crystal, case, functional, remark, BDE(0 K) [eV]
gas-phase dissociation Zr(MeCp)(OMe) → Zr(MeCp) + OCH3, -, B2GP-PLYP-D3(BJ)//ωB97X-D3(BJ), not checked against measurements; a ground state's spin is unsure; an electronic state is unsure, 5.52
the gas-phase dissociation AgCl(N2) → AgCl + N2, -, CCSD(T)//ωB97X-D3(BJ), not checked against measurements, 0.55
gas-phase dissociation YEtCl2 → YEtCl + Cl, -, B2GP-PLYP-D3(BJ)//ωB97X-D3(BJ), not checked against measurements, 5.48
gas-phase dissociation MoCp(CO) → Mo(CO) + Cp, -, ωB97M-V//ωB97X-D3(BJ), not checked against measurements; a ground state's spin is unsure, 4.14
unimolecular decomposition of RhH(PF₃)(g) to Rh(PF₃)(g) and H(g), -, PBE0-D3(BJ)//ωB97X-D3(BJ), not checked against measurements, 2.66
unimolecular decomposition of MgI(OH)(g) to Mg(OH)(g) and I(g), -, PBE0-D3(BJ)//ωB97X-D3(BJ), not checked against measurements, 3.39
unimolecular decomposition of InHCl(g) to InH(g) and Cl(g), -, PBE0-D3(BJ)//ωB97X-D3(BJ), not checked against measurements, 2.78
gas-phase dissociation MoO2Cl(OiPr) → MoO2Cl + OiPr, -, B2GP-PLYP-D3(BJ)//ωB97X-D3(BJ), not checked against measurements, 4.53
gas-phase dissociation SiH3(NHtBu) → SiH3 + NHtBu, -, PBE0-D3(BJ)//ωB97X-D3(BJ), not checked against measurements, 3.91
the gas-phase dissociation Sb(vinyl)Cl2 → SbCl2 + C2H3, -, ωB97M-V//ωB97X-D3(BJ), not checked against measurements, 2.81
gas-phase dissociation RhMe(CO)2 → RhMe(CO) + CO, -, CCSD(T)//ωB97X-D3(BJ), not checked against measurements, 1.43
gas-phase dissociation Rh(Me-amd)(C2H4)2 → Rh(C2H4)2 + Me-amd, "Me-amd: N,N'-dimethylacetamidinato", r²SCAN-D4//ωB97X-D3(BJ), not checked against measurements, 3.29
loss of CO from Mo(CO)₄(NH₃) to give Mo(CO)₃(NH₃) in the gas phase, -, PBE0-D3(BJ)//ωB97X-D3(BJ), not checked against measurements, 1.66
gas-phase dissociation HfCl2(OMe) → HfCl2 + OCH3, -, ωB97M-V//ωB97X-D3(BJ), not checked against measurements, 5.08
gas-phase dissociation NsBu2 → CH3CH2CH(CH3)N + CH3CHCH2CH3, parent molecule: di-sec-butylaminyl radical, CCSD(T)//ωB97X-D3(BJ), not checked against measurements, 3.20
gas-phase dissociation InMe(vinyl) → In(vinyl) + CH3, -, CCSD(T)//ωB97X-D3(BJ), not checked against measurements, 1.01
the gas-phase dissociation Al(O)Me → AlMe + O, -, PBE0-D3(BJ)//ωB97X-D3(BJ), not checked against measurements, 5.05
the gas-phase dissociation nPrNH2 → CH3CH2CH2NH + H, parent molecule: propylamine, ωB97M-V//ωB97X-D3(BJ), not checked against measurements, 4.17
unimolecular decomposition of MgClI(g) to MgCl(g) and I(g), -, ωB97M-V//ωB97X-D3(BJ), not checked against measurements, 3.38
gas-phase dissociation AlMe2(OH2) → AlMe2 + H2O, -, PBE0-D3(BJ)//ωB97X-D3(BJ), not checked against measurements, 0.51
gas-phase dissociation AlCl2(OtBu) → AlCl(OtBu) + Cl, -, ωB97M-V//ωB97X-D3(BJ), not checked against measurements, 5.13
gas-phase dissociation ZnCl2(SMe2) → ZnCl(SMe2) + Cl, -, PBE0-D3(BJ)//ωB97X-D3(BJ), not checked against measurements, 4.53
gas-phase diatomic NBr dissociating to N + Br, -, PBE0-D3(BJ)//ωB97X-D3(BJ), not checked against measurements, 2.37
the gas-phase dissociation SiH3CH2SiH2Me → SiH3CH2SiHCH3 + H, "parent molecule: 1,3-disilabutane", ωB97M-V//ωB97X-D3(BJ), not checked against measurements, 3.97